DFT results

[DFT-r2SCAN] amorphous In-Ga-Zn-O (In:Ga:Zn = 5:1:6), In atom (bonded to 6 O; 2.58 Å from the defect) at interstitial H (charge +1; as a hydroxyl; nearest metals Zn at 2.2 Å, Zn at 2.5 Å, In at 2.6 Å, In at 2.7 Å and Ga at 2.9 Å) (remark: such values missed their lab check, which had only other elements; a learned potential made the glass): C_Q (e²qQ/h) of ¹¹⁵In = -188 MHz, ηQ = 0.31
[HSE06 on r2SCAN geometries] amorphous In-Ga-Zn oxide (In:Ga:Zn = 3:2:1), In atom (bonded to 5 O; 2.62 Å from the defect) at an O vacancy (charge 0; the missing O was bonded to 3 In and 1 Ga; nearest metals In at 1.4 Å, Ga at 2.1 Å, In at 2.3 Å, In at 2.6 Å and Zn at 3.3 Å) (remark: such values missed their lab check, which had only other elements; a learned potential made the glass; it may ionize in a larger cell): C_Q (e²qQ/h) of ¹¹⁵In = 206 MHz
[HSE06 on r2SCAN geometries] InGaZnO4 with an amorphous structure, In atom (bonded to 6 O at 2.09 to 2.29 Å), undefected host, quenched structure no. 2 (remark: such values missed their lab check, which had only other elements; a learned potential made the glass): C_Q (e²qQ/h) of ¹¹⁵In = 194 MHz
[HSE06 on r2SCAN geometries] amorphous ternary oxide containing indium and zinc in a mole ratio of 1 to 1, In atom (bonded to 5 O at 2.02 to 2.18 Å), undefected host, quenched structure no. 1 (remark: such values missed their lab check, which had only other elements; a learned potential made the glass): C_Q (e²qQ/h) of ¹¹⁵In = 155 MHz
[r2SCAN with semicore states] amorphous In-Ga-Zn-O (In:Ga:Zn = 3:1:2), In atom (bonded to 6 O at 2.14 to 2.23 Å), undefected host, quenched structure no. 7 (remark: such values missed their lab check, which had only other elements; a learned potential made the glass; the sign means little, as η is near 1): C_Q (e²qQ/h) of ¹¹⁵In = 127 MHz
[DFT-r2SCAN] amorphous In-Ga-Zn-O (In:Ga:Zn = 1:1:2), In atom (bonded to 6 O; 3.74 Å from the defect) at an O vacancy holding one H (charge +1; as H on metal; the missing O was bonded to 1 In, 1 Ga and 2 Zn; nearest metals Zn at 2.0 Å, Zn at 2.0 Å, In at 2.2 Å, Ga at 2.5 Å and Zn at 3.4 Å) (remark: such values missed their lab check, which had only other elements; a learned potential made the glass): C_Q (e²qQ/h) of ¹¹⁵In = 197 MHz, ηQ = 0.32
[DFT-r2SCAN] amorphous In-Ga-Zn oxide (In:Ga:Zn = 1:3:2), In atom (bonded to 6 O; 2.79 Å from the defect) at interstitial H (charge +1; as a hydroxyl; nearest metals Zn at 2.4 Å, In at 2.5 Å, In at 2.8 Å, Ga at 2.9 Å and Zn at 2.9 Å) (remark: such values missed their lab check, which had only other elements; a learned potential made the glass): C_Q (e²qQ/h) of ¹¹⁵In = -87 MHz, ηQ = 0.81
[HSE06 on r2SCAN geometries] amorphous In-Ga oxide (In:Ga = 1:1), In atom (bonded to 6 O; 2.86 Å from the defect) at interstitial H (charge -1; as H on metal; nearest metals Ga at 1.7 Å, Ga at 2.2 Å, In at 2.3 Å, In at 2.9 Å and Ga at 3.1 Å) (remark: such values missed their lab check, which had only other elements; a learned potential made the glass; usually not the lowest form at this charge; includes a lasting rearrangement of the glass): C_Q (e²qQ/h) of ¹¹⁵In = 270 MHz
[LAK on r2SCAN geometries] amorphous ternary oxide containing indium and zinc in a mole ratio of 1 to 2, In atom (with a share of the trapped electrons; neighbours O at 2.24, 2.32, 2.48 and 2.54 Å; H at 2.06 Å; nearest metal In at 2.82 Å; 2.06 Å from the defect) at an O vacancy holding one H (charge -1; as H on metal; the missing O was bonded to 1 In and 2 Zn; nearest metals Zn at 1.8 Å, Zn at 2.0 Å, In at 2.2 Å, In at 3.2 Å and Zn at 3.3 Å) (remark: such values missed their lab check, which had only other elements; a learned potential made the glass; it may ionize in a larger cell; metals trap two of the electrons, and in HSE06 such forms are almost never as stable as charge +1): C_Q (e²qQ/h) of ¹¹⁵In = -275 MHz, ηQ = 0.73
[HSE06 on r2SCAN geometries] amorphous In2O3, In atom (bonded to 6 O at 2.11 to 2.31 Å) (the 3rd highest in coupling of 3 such), defect-free, quenched sample 3 (remark: such values missed their lab check, which had only other elements; a learned potential made the glass): C_Q (e²qQ/h) of ¹¹⁵In = -137 MHz
[DFT-r2SCAN] amorphous In-Ga-Zn-O (In:Ga:Zn = 4:1:1), In atom (neighbours O at 2.17, 2.21, 2.24, 2.25 and 2.26 Å; H at 1.85 Å; nearest metal Ga at 3.20 Å; 1.85 Å from the defect) at an O vacancy holding one H (charge -1; as H on metal; the missing O was bonded to 4 In; nearest metals Ga at 1.7 Å, In at 1.7 Å, In at 1.8 Å, In at 3.2 Å and Zn at 3.6 Å) (remark: such values missed their lab check, which had only other elements; a learned potential made the glass; it may ionize in a larger cell; metals trap two of the electrons, and in HSE06 such forms are almost never as stable as charge +1): C_Q (e²qQ/h) of ¹¹⁵In = 168 MHz, ηQ = 0.72
[DFT-r2SCAN] amorphous In-Ga-Zn-O (In:Ga:Zn = 2:1:1), In atom (bonded to 6 O at 2.05 to 2.32 Å), undefected host, quenched structure no. 4 (remark: such values missed their lab check, which had only other elements; a learned potential made the glass): C_Q (e²qQ/h) of ¹¹⁵In = 202 MHz, ηQ = 0.67
[r2SCAN with semicore states] amorphous In-Ga-Zn-O (In:Ga:Zn = 2:2:1), In atom (bonded to 6 O at 2.08 to 2.32 Å), undefected host, quenched structure no. 4 (remark: such values missed their lab check, which had only other elements; a learned potential made the glass): C_Q (e²qQ/h) of ¹¹⁵In = -207 MHz
[DFT-r2SCAN] amorphous In-Ga oxide (In:Ga = 2:1), In atom (bonded to 7 O; 2.66 Å from the defect) at an O vacancy holding two H (charge +2; as one H on metal and a hydroxyl; the missing O was bonded to 4 In; nearest metals In at 2.1 Å, In at 2.2 Å, In at 2.3 Å, In at 2.6 Å and In at 3.6 Å) (remark: such values missed their lab check, which had only other elements; a learned potential made the glass; the sign means little, as η is near 1): C_Q (e²qQ/h) of ¹¹⁵In = 285 MHz, ηQ = 1
[HSE06 on r2SCAN geometries] amorphous In-Ga-Zn-O (In:Ga:Zn = 10:1:1), In atom (bonded to 5 O; 2.55 Å from the defect) at interstitial H (charge -1; as a hydroxyl; nearest metals In at 2.5 Å, In at 2.6 Å, In at 2.8 Å, In at 2.8 Å and Zn at 3.4 Å) (remark: such values missed their lab check, which had only other elements; a learned potential made the glass; it may ionize in a larger cell; metals trap two of the electrons, and in HSE06 such forms are almost never as stable as charge +1): C_Q (e²qQ/h) of ¹¹⁵In = 140 MHz
[DFT-r2SCAN] amorphous In-Ga-Zn-O (In:Ga:Zn = 2:1:2), In atom (bonded to 5 O; 2.82 Å from the defect) at an O vacancy (charge +2; the missing O was bonded to 2 In and 1 Zn; nearest metals In at 2.3 Å, In at 2.4 Å, Zn at 2.8 Å, In at 2.8 Å and In at 3.1 Å) (remark: such values missed their lab check, which had only other elements; a learned potential made the glass): C_Q (e²qQ/h) of ¹¹⁵In = 127 MHz, ηQ = 0.25
[DFT-r2SCAN] amorphous In-Ga-Zn-O (In:Ga:Zn = 3:1:1), In atom (bonded to 4 O and 1 H; to 5 O without the defect; 1.99 Å from the defect) at an O vacancy holding one H (charge +1; as H on metal; the missing O was bonded to 3 In; nearest metals In at 2.1 Å, In at 2.1 Å, In at 2.1 Å, Ga at 3.5 Å and In at 3.8 Å) (remark: such values missed their lab check, which had only other elements; a learned potential made the glass): C_Q (e²qQ/h) of ¹¹⁵In = -119 MHz, ηQ = 0.74
[LAK on r2SCAN geometries] amorphous ternary oxide containing indium and zinc in a mole ratio of 1 to 3, In atom (bonded to 5 O at 2.07 to 2.17 Å), undefected host, quenched structure no. 2 (remark: such values missed their lab check, which had only other elements; a learned potential made the glass): C_Q (e²qQ/h) of ¹¹⁵In = -140 MHz
[LAK on r2SCAN geometries] amorphous ternary oxide containing indium and zinc in a mole ratio of 5 to 1, In atom (with a share of the trapped electrons; neighbours O at 2.09, 2.10 and 2.13 Å; nearest metal Zn at 2.59 Å; 1.66 Å from the defect) at an O vacancy (charge 0; the missing O was bonded to 1 In and 2 Zn; nearest metals In at 1.7 Å, Zn at 1.7 Å, Zn at 2.6 Å, In at 3.5 Å and In at 3.6 Å) (remark: such values missed their lab check, which had only other elements; a learned potential made the glass): C_Q (e²qQ/h) of ¹¹⁵In = -345 MHz, ηQ = 0.30
[HSE06 on r2SCAN geometries] amorphous In-Ga-Zn oxide (In:Ga:Zn = 4:2:3), In atom (bonded to 5 O and 1 H; to 5 O without the defect; 1.92 Å from the defect) at an O vacancy holding one H (charge +1; as H on metal; the missing O was bonded to 3 In and 1 Zn; nearest metals In at 1.9 Å, Zn at 2.0 Å, In at 2.5 Å, In at 3.1 Å and Zn at 3.5 Å) (remark: such values missed their lab check, which had only other elements; a learned potential made the glass; the sign means little, as η is near 1): C_Q (e²qQ/h) of ¹¹⁵In = -266 MHz
[LAK on r2SCAN geometries] amorphous ternary oxide containing indium and gallium in a mole ratio of 3 to 1, In atom (bonded to 6 O; 3.25 Å from the defect) at an O vacancy holding two H (charge +2; as one H on metal and a hydroxyl; the missing O was bonded to 3 In; nearest metals In at 1.8 Å, In at 2.2 Å, In at 2.3 Å, In at 3.7 Å and In at 3.7 Å) (remark: such values missed their lab check, which had only other elements; a learned potential made the glass): C_Q (e²qQ/h) of ¹¹⁵In = 143 MHz
[LAK on r2SCAN geometries] amorphous In-Ga-Zn-O (In:Ga:Zn = 2:3:1), In atom (with a share of the trapped electrons; neighbours O at 2.13, 2.21, 2.22 and 2.42 Å; nearest metal Ga at 2.69 Å; 2.03 Å from the defect) at an O vacancy (charge 0; the missing O was bonded to 1 In, 1 Ga and 1 Zn; nearest metals Ga at 1.4 Å, Zn at 2.0 Å, In at 2.0 Å, In at 3.3 Å and Zn at 3.4 Å) (remark: such values missed their lab check, which had only other elements; a learned potential made the glass; the sign means little, as η is near 1): C_Q (e²qQ/h) of ¹¹⁵In = -292 MHz, ηQ = 0.89